Computed values

With BEEF-vdW, we obtain for hexagonal HfSb [P63/mmc, hexagonal] a DOS near EF (about ±0.2 eV) of 0.375 states/eV per atom.
With HSE, we obtain for Ca2SnBiO6 [R3] a DOS near EF (about ±0.2 eV) of 0.183 states/eV per atom.
Calculations on orthorhombic CaLaPt2Si4 [Amm2, orthorhombic] with optB88-vdW yield a DOS near EF (about ±0.2 eV) of 0.416 states/eV per atom.
Calculations on L12 TiPt3 (-1% uniaxial strain parallel to [001]) with r²SCAN yield a DOS near EF (about ±0.2 eV) of 0.385 states/eV per atom, a Fermi velocity averaged over the Fermi surface of 2.691 10⁵ m/s, an E_strained − E_unstrained of 0.969 meV/atom and a σ (uniaxial, tension positive) of -2.222 GPa.
With GGA-PBEsol, we obtain for δ-WN [P-6m2, hexagonal] (+4.5% uniaxial strain parallel to [0001]) a DOS near EF (about ±0.2 eV) of 0.536 states/eV per atom, a Fermi velocity averaged over the Fermi surface of 7.064 10⁵ m/s, an E_strained − E_unstrained of 32.27 meV/atom and a σ (uniaxial, tension positive) of 23.87 GPa.
Calculations on CoNi4Al5 [P3m1] (-1.2% biaxial strain in the (0001) plane) with LDA yield a DOS near EF (about ±0.2 eV) of 0.695 states/eV per atom, a near-EF spin polarization of -19.58 %, a maximum local spin moment of 0.868 Bohr magnetons, an E_strained − E_unstrained of 3.212 meV/atom and an average of the two in-plane principal stresses (tension taken as positive) of -3.560 GPa.
Calculations on tetragonal FeRh4ZnIn2 [P4/mmm, tetragonal] with LDA yield a DOS near EF (about ±0.2 eV) of 0.340 states/eV per atom, a near-EF spin polarization of -44.85 % and a maximum local spin moment of 3.251 Bohr magnetons.
Calculations on tetragonal Sc4Zr2Al2SiC [I4/mmm, tetragonal] with r²SCAN yield a DOS near EF (about ±0.2 eV) of 0.444 states/eV per atom.
With GGA-PBEsol, we obtain for rhombohedral Fe2Co5 [R-3m, rhombohedral] (with the lattice vectors of Ru2Co5) a DOS near EF (about ±0.2 eV) of 1.155 states/eV per atom, a near-EF spin polarization of -68.62 % and a maximum local spin moment of 2.547 Bohr magnetons.
With LDA, we obtain for TaPt6Sn [P4/mmm] (-3% biaxial strain in the (001) plane) a DOS near EF (about ±0.2 eV) of 0.617 states/eV per atom.
Calculations on tetragonal SrMg4Ag5 [P4/mmm, tetragonal] with GGA-PBEsol (remark: doubtful) yield a DOS near EF (about ±0.2 eV) of 0.417 states/eV per atom.
Calculations on Ti3TaAl2C2 [P3m1] with GGA-PBEsol yield a DOS near EF (about ±0.2 eV) of 0.369 states/eV per atom.
With HISS, we obtain for IrCu4Ag [P3m1] (+2% uniaxial strain along [11-20]) (remark: doubtful: the average over energy may be far from the value at the Fermi level itself, and can even change the other way) a DOS near EF (about ±0.2 eV) of 0.344 states/eV per atom.
Calculations on tetragonal WPd6Ga [P4/mmm, tetragonal] (-2% equibiaxial strain in (100)) with TM yield a DOS near EF (about ±0.2 eV) of 0.692 states/eV per atom.
With SOGGA11, we obtain for tetragonal WIn2OF5 [I4mm, tetragonal] (remark: doubtful: the average over energy may be far from the value at the Fermi level itself, and can even change the other way) a DOS near EF (about ±0.2 eV) of 0.611 states/eV per atom.
Calculations on cubic TiNiAgAl [F-43m, cubic] with r²SCAN+rVV10 yield a DOS near EF (about ±0.2 eV) of 0.514 states/eV per atom and a Fermi velocity averaged over the Fermi surface of 2.338 10⁵ m/s.